{"compound": "bare Si(001)-2×1", "system": "band of the symmetric Si-Cl stretch of Cl bonded to Si (one mode per cell) at the reacting site after the step SiH2Cl2(g) → SiHCl2* + H* (at the two atoms of one dimer (bare Ge and bare Ge)), lateral cell size 2.4 nm²", "method": "rev-vdW-DF2", "remark": "the product may have lower forms", "harmonic vibrational wavenumber ν̃ [1/cm]": 497}
{"compound": "amorphous SiO2 with 4.1 OH per nm²", "system": "gain peak (mostly the Si-H stretch of SiH bonded to Cl and two O) in the infrared difference spectrum (after less before, reacting groups only, field normal to the surface, 20 cm-1 line width) of the step O-SiHCl2* + H2O → O-SiHCl(OH)* + HCl (earlier: SiHCl3 binds at O-H and loses Cl as HCl), 1.5 nm² cell", "method": "r2SCAN+rVV10", "remark": "such values missed their lab check in r2SCAN+rVV10; one small patch, and a learned potential made the glass; the product may have lower forms", "harmonic vibrational wavenumber ν̃ [1/cm]": 2314}